Computed values

## SnZr₃O₈ [No. 121]
RPA@r2SCAN results
remark: doubtful: the cell and its end members may not have kept one structure
excess enthalpy over a mechanical mixture of P42/nmc ZrO₂ and P42/nmc SnO₂: -10.22 meV atom⁻¹